Compound  Symmetry  System  Theory  Remark  Result
F-43m AlAs containing 6.8×10²⁰ cm⁻³ of Cd_Al defects (3.12% of Al sites)  -  periodic dopants in the neutral charge state, lattice vectors of the r2SCAN-relaxed undoped host, spin-orbit effects omitted  r²SCAN  the same calculation in HSE06 missed its lab check  calculated change in the band gap on doping (between the host-like band edges) -0.086 eV
OH-terminated α-Al2O3(0001) with 15.3 bridging OH nm⁻²  -  band of the skeletal bend at CH bonded to two C (mixed with the C-C stretch of CH bonded to two C; bend of CH bonded to two C; the highest in wavenumber of 4 such; one mode per cell) at the reacting site after the step O-H* + SiPh(OMe)3 → O-SiPh(OMe)2* + MeOH, lateral cell size 1.4 nm²  PBEsol  not checked against measurements; the product may have lower forms  infrared intensity (per cell, field normal to the surface) 0.2 km/mol
wurtzite ZnO  P63mc  Os on Zn's site, charge +1, spin 3/2, about Cs symmetry, nucleus: Zn with 4 O at 1.95 Å, 3.47 Å from the atom with the most spin, mean of 2 alike  DD-PBE0 on HSE06 geometries  the ground state is unsure; the isotropic part lacks core polarization  isotropic ⁶⁷Zn hyperfine coupling a 5.89 MHz; axial ⁶⁷Zn hyperfine coupling b (A∥ = a + 2b) 0.50 MHz
interstitial H near the Si3N4/Si(111) interface  -  depth of 1.3 Å in amorphous Si3N4 from interface 2, 1 N neighbor(s) in charge state +1, 1 N neighbor(s) in charge state -1  r²SCAN  one site in one model; its rebonding leaves an atom further out short of a bond; the H stays a proton, with its electrons on the stack's own atoms; not converged with the cell's size; the same calculation in HSE06 missed its lab check  transition level above valence band of Si (0/-1) 0.73 eV
H_i defect in amorphous In-Sn-Zn oxide, cation ratio In:Sn:Zn = 1:1:1  -  Δμ = 0 relative to ½H2, EF = CBM, sample 3 with 150 atoms  DD-PBE0  a learned potential made the glass; not checked against measurements  formation energy at the most stable site (charge +1) -0.95 eV; formation energy at the most stable site (charge -1, counting only the hydride at -1) 0.65 eV
β-Si3N4(0001) with 6.0 NH2 and 6.0 NH per nm²  -  one impact of a neutral 50 eV Ar atom, incident along the normal, aimed at a point 0.1 Å from the highest Si atom, on a line that passes 0.52 Å from H 0.9 Å above the top and 0.98 Å from N at the top, slab at 0 K  r²SCAN molecular dynamics  not checked against measurements; a longer run might end differently; one trajectory, not a mean  number of the slab's bonds left broken (between the atoms that remain, after relaxing) 4; number of new bonds in the slab (between the atoms that remain, after relaxing) 4
amorphous TeO2  -  reaction Te-O + NH3 → Te-NH2 + H-O of one molecule with one Te-O bond, at one 1.99 Å bond picked as typical, with the attacked Te bonded to 4 O, and the leaving O to 2 Te at an angle of 123° to the bond, in the product  r²SCAN+rVV10  a learned potential made the glass; other bonds change too; the attacked bond doesn't fully break  distance from the attacked Te to the leaving O 2.16 Å; distance from the attacked Te to the molecule's N 2.10 Å; distance from the molecule's N to the transferred H 3.29 Å; distance from the leaving O to the transferred H 1.04 Å
indium gallium oxide (amorphous, 2 In per 1 Ga)  -  Ga atom (neighbours O at 1.86, 1.86 and 1.88 Å; H at 1.56 Å; nearest metal Ga at 3.04 Å; 1.56 Å from the defect) at an O vacancy with one H 2.8 Å away (charge -1; as H on metal; the missing O was bonded to 2 In and 2 Ga; the metals nearest to the vacant site are In at 1.8 Å, Ga at 1.9 Å, In at 2.2 Å, Ga at 2.5 Å and Ga at 3.6 Å)  r²SCAN ΔSCF  not checked against measurements; a learned potential made the glass; metals trap two of the electrons, and in HSE06 such forms are almost never as stable as charge +1; includes a lasting rearrangement of the glass; without the cell's charged background, about 0.2 eV higher per unit of positive charge  core-level Ga 2p binding-energy shift (relative to its element's mean in the defect-free film) -0.35 eV